First-principles data

## alpha-NF3 [Pnma]
r2SCAN+rVV10 results
atomic volume: 12.9 Å³/atom